Mo2SSe3 (Cm) by r²SCAN+rVV10 -> shortest Se–X distance (X in the first shell) 2.492 angstrom, longest Se–X distance (X = first-shell neighbor) 2.642 angstrom
Sc5GeSeS4 (C2/m) by r2SCAN meta-GGA -> shortest Se–X distance (X in the first shell) 2.633 angstrom, longest Se–X distance (X = first-shell neighbor) 2.690 angstrom
ZrPtSe3Te (Cm) by r²SCAN+D3(BJ) -> shortest Se–X distance (X in the first shell) 2.531 angstrom, longest Se–X distance (X = first-shell neighbor) 2.792 angstrom
BaSrAg2Au2Sn2Se8 (P2) by HSE06 hybrid DFT -> shortest Se–X distance (X in the first shell) 2.444 angstrom, longest Se–X distance (X = first-shell neighbor) 2.562 angstrom
SbSe2 (C2/m) by HSE06+D3 -> shortest Se–X distance (X in the first shell) 2.352 angstrom
Ag2HfS2Se (C2/m) by HSE06 hybrid DFT -> shortest Se–X distance (X in the first shell) 2.566 angstrom, longest Se–X distance (X = first-shell neighbor) 3.116 angstrom
LuNbSe4 (C2/c), +0.5% biaxial strain in the (001) plane by r2SCAN meta-GGA (remark: doubtful: the cell may not be fully relaxed) -> shortest Se–X distance (X in the first shell) 2.441 angstrom, longest Se–X distance (X = first-shell neighbor) 2.982 angstrom
SnGeSSe (Pm) by r²SCAN+rVV10 -> shortest Se–X distance (X in the first shell) 2.563 angstrom, longest Se–X distance (X = first-shell neighbor) 3.421 angstrom
V2Se3 (C2/m) by r²SCAN+D3(BJ) -> shortest Se–X distance (X in the first shell) 2.423 angstrom, longest Se–X distance (X = first-shell neighbor) 2.557 angstrom